Calculated properties

When Cu(CH3N(CH3)CH2C(CH3)O)* → Cu* + CH3N(CH3)CH2C(CH3)O* on θ-CuAl2(001) (Al termination) is calculated with r2SCAN+rVV10//rev-vdW-DF2 (remark: this method puts whole depositions too far uphill; the surface itself rearranges), the reaction energy relative to isolated adsorbed species, without coadsorbate interactions is -0.44 eV.